Computed values

[transition-state theory on optB88-vdW//r2SCAN+rVV10] bare (110) face of tungsten, reaction HfCl4 → HfCl3* + Cl* at a full inhibitor layer of butanethiol (bound by BuSH → C4H9S* + ½ H2; 6.1 per nm²), less one molecule per cell,, 1.48 nm² cell, gas at 10 Pa (remark: not checked against measurements; from a constrained structure, not a true saddle; the inhibitors move aside, over an unknown barrier; the reference layer relaxed to a lower form; the top may be a constrained point on the way into the layer; the top of the way in, as none of the reaction's own was located; with estimated vibrations): lg(k/s⁻¹) for the reaction starting from the adsorbed state, 250 °C = 1.9
[transition-state theory on optB88-vdW//r2SCAN+rVV10] SiOCH model surface of methylated a-SiO2 (2.8 Si-CH3/nm², 1.4 OH/nm²), reaction O-[C3H9Si]* + Ir(MeCp)(chd) → O-Ir(chd)* + [C3H9Si]MeCp (Ir(MeCp)(chd) = (1,3-cyclohexadiene)(methylcyclopentadienyl)iridium) at a full inhibitor layer of (dimethylamino)trimethylsilane (bound by SiMe3(NMe2) + H* → SiC3H9* + C2H7N; 0.7 per nm²), 1.45 nm² cell, gas at 10 Pa (remark: not checked against measurements; a higher saddle may lie on the way; one patch of a glass that a learned potential made; the slab may have a lower form; with estimated vibrations): lg(k/s⁻¹) for the reaction starting from the adsorbed state, 250 °C = -18.0
[transition-state theory on optB88-vdW//r2SCAN+rVV10] F-terminated amorphous HfO2 (6.7 F nm⁻²), reaction HfCl4 → HfCl4* (between the inhibitors) at a full inhibitor layer of aniline (bound by aniline → aniline*; 3.3 per nm²), less one molecule per cell,, 1.19 nm² cell, gas at 10 Pa (remark: not checked against measurements; a lower path may exist; from a constrained structure, not a true saddle; one patch of a glass that a learned potential made; the slab has a lower form; the top may be a constrained point on the way into the layer; with estimated vibrations): lg(k/s⁻¹) for the reaction starting from the adsorbed state, 250 °C = 8.1
[transition-state theory on rev-vdW-DF2//r2SCAN+rVV10] bare (0001) face of ruthenium, reaction [C6H5O]* + Ru(tmm)(CO)3 → [C6H5O]Ru(tmm)(CO)2* + CO (Ru(tmm)(CO)3 = tricarbonyl(trimethylenemethane)ruthenium) at a full inhibitor layer of phenol (bound by phenol → C6H5O* + ½ H2; 2.5 per nm²), 1.57 nm² cell, gas at 10 Pa (remark: not checked against measurements; with estimated vibrations): lg(k/s⁻¹) for the reaction starting from the adsorbed state, 250 °C = -4.2